LAK on r2SCAN geometries run on amorphous In-Ga-Zn-O (In:Ga:Zn = 3:1:2), O atom (bonded to 3 In and 1 Zn; 2.88 Å from the defect) at an O vacancy holding two H (charge +2; as one H on metal and a hydroxyl; the missing O was bonded to 4 In; nearest metals In at 2.1 Å, In at 2.3 Å, In at 2.3 Å, In at 2.6 Å and Ga at 3.5 Å) (remark: such values missed their lab check; a learned potential made the glass) finished: quadrupole coupling C_Q of ¹⁷O = 3.65 MHz
HSE06 ΔSCF on r2SCAN+rVV10 geometries run on clean InP(110) surface, surface In atom (bonded to 3 P, and to F of the adsorbate; 0.3 Å below the adsorbate-free surface's top heavy atom) beside reacted ClF3 (split into Cl (on In and P), 2 × F (on In) and F (on P)), coverage 0.68 per nm² (remark: its lab check passed, but had no case like this; other products may be lower) finished: core-level In 3d5/2 binding-energy shift (relative to the substrate's own line) = 0.18 eV
HSE run on substitutional carbon (C_O) with additional fluorine near the a-Al2O3/a-InGaZnO4 heterointerface, 1.2 Å into the amorphous InGaZnO4 from interface 1 (remark: one site in one model; one charge is only metastable; includes a wider rearrangement of the stack; an unsure charge correction; its depth differs with its charge; this method missed its lab check) finished: transition level above valence band of amorphous InGaZnO4 (+5/+4) = 5.17 eV
r2SCAN+rVV10 run on substrate-free Hf0.5Zr0.5O2 film 6 cation layers thick, cut parallel to the (001) plane of the monoclinic P21/c crystal, Hf and Zr in alternate planes, with 3 H2O taken up on each face per 27 Å² cell (remark: not checked against measurements; some molecules are loosely bound and turn easily; sensitive to the arrangement of H) finished: mean Bader charge of H2O bound to no cations (at the face with the higher vacuum level) = 0.00 e, mean Bader charge of H2O bound to 1 cation (at the face with the higher vacuum level) = 0.00 e
transition-state theory on r2SCAN+rVV10 run on hydroxylated bixbyite In2O3(111), with 3.4 bridging OH per nm², reaction O-GaCl2* + H2O → O-GaCl(OH)* + HCl (co-reactant's ligand exchange; following O-H* + GaCl3 → O-GaCl2* + HCl; the grafted Ga is bonded to one O and one OH of the surface), 1.78 nm² cell (remark: this method missed its lab check on barriers; a lower path may exist; the barrier may be largely the molecule's release from another site; the products lie above the transition state) finished: log10 of the rate of crossing the barrier in s⁻¹ (from the gas at 1 Torr, per free site, 300 °C) = 0.7, log10 of the rate of crossing the barrier in s⁻¹ (from the gas at 1 Torr, per free site, 400 °C) = 1.1, log10 of the rate constant of crossing the barrier in s⁻¹ (from the adsorbed state, 100 °C) = -4.0, log10 of the rate constant of crossing the barrier in s⁻¹ (from the adsorbed state, 200 °C) = -0.2, log10 of the rate constant of crossing the barrier in s⁻¹ (from the adsorbed state, 300 °C) = 2.3, log10 of the rate constant of crossing the barrier in s⁻¹ (from the adsorbed state, 400 °C) = 4.1
r2SCAN+rVV10 on rev-vdW-DF2 geometries run on pristine AlN(10-10), ordered monolayer of the carboxylic acid C12H24O2 (R-COOH → RCOO* + H*, R = undecyl, H* on a surface anion), 3.24 molecules per nm², 1 per cell (remark: this kind of calculation missed its lab check; such changes were mostly too negative) finished: change in work function on coating (the step in the vacuum level, with no band bending) = -1.48 eV
r2SCAN on HSE06 geometries run on tetragonal strontium titanium oxide, Ru substitutional on Ti, charge 0, spin 1, about C1 symmetry, nucleus: Ru with 6 O at 1.90 to 2.01 Å, part of the defect and with the most spin (remark: not checked against measurements; some of the distortion may be the host's own) finished: quadrupole coupling eQVzz/h of ¹⁰¹Ru = 92.7 MHz
GGA-PBEsol run on vacancy-compensated Er-doped Pca2₁ HfO2, Er on 6.25% of cation sites and vacancies on 1.56% of O sites, clamped to the polar phase's (001) plane at +2% biaxial strain, in its own lowest orientation, one quasi-random Hf30Er2O63 cell (remark: not checked against measurements) finished: shortest edge of the pseudocubic cell = 4.974 Å, middle edge of the pseudocubic cell = 5.132 Å, longest edge of the pseudocubic cell = 5.345 Å
HSE run on monoclinic HfO2 (space group P21/c), Sc on Hf's site next to Si on Hf's site, charge 0, spin 1/2, about C1 symmetry, nucleus: Hf with 7 O at 2.02 to 2.33 Å, 3.54 Å from the atom with the most spin (remark: a lower, rearranged state exists; the isotropic part lacks core polarization) finished: isotropic ¹⁷⁷Hf hyperfine coupling a = -9.33 MHz, axial ¹⁷⁷Hf hyperfine coupling b (A∥ = a + 2b) = 0.70 MHz
RPBE ΔSCF on r2SCAN+rVV10 geometries run on bare Al(111) slab, surface Al atom (bonded to 9 Al, and to Co of the adsorbate; 0.2 Å above the adsorbate-free surface's top heavy atom; one of 3 alike) beside intact adsorbed CoCp(CO)2, coverage 0.91 per nm² (remark: its lab check passed, but had no case like this; partly dissociated, with a bond stretched by over 18%) finished: core-level Al 2p3/2 binding energy (from the Fermi level, calibrated to one measured line) = 72.65 eV, core-level Al 2p3/2 binding-energy shift (relative to the substrate's own line) = 0.01 eV
r²SCAN run on indium zinc oxide (amorphous, 1 In per 2 Zn), O atom (of a hydroxyl; neighbours Zn at 2.00 Å (which has 5 O), In at 2.15 Å (5 O); H at 0.987 Å; 0.99 Å from the defect) at an O vacancy holding two H (charge +2; as one H on metal and a hydroxyl; the missing O was bonded to 2 In and 1 Zn; nearest metals Zn at 1.9 Å, In at 2.0 Å, In at 2.0 Å, In at 3.2 Å and Zn at 3.9 Å) (remark: such values missed their lab check; a learned potential made the glass) finished: quadrupole coupling C_Q of ¹⁷O = -4.73 MHz, field-gradient asymmetry η = 0.71
PBEsol on HSE06 geometries run on monoclinic zirconium oxide, H–Al defect pair (H_i–Al_Zr), charge +1, spin 1/2, about C1 symmetry, nucleus: H with 1 O at 0.97 Å, part of the defect, 3.08 Å from the atom with the most spin (remark: a lower, rearranged state exists) finished: isotropic ¹H hyperfine coupling a = -0.77 MHz, axial ¹H hyperfine coupling b (A∥ = a + 2b) = 1.68 MHz, net spin on the atom (in its Voronoi cell) = 0.001 electrons